Simulation summary

Mg3Ga2GeO8 [Cm], neutral Mg-on-Ga antisite (site 2 of 2), 28-atom cell, from the pure elements / HSE06 / E_form: 0.50 eV
Ca2NCl [P63/mmc] / HSE06 / calculated band-gap energy: 3.68 eV
CaSb [P-62m], neutral V_Ca center (site 2 of 2), Sb-rich environment, 36 atoms per supercell / TM (remark: doubtful: it includes the strain energy of another functional's geometry) / E_form: 1.84 eV
c-Hf3N4, Mn_Hf center, 16.7% Mn doping / LDA / cell spin magnetic moment: 3 μB / maximum site-projected spin moment: 2.458 μB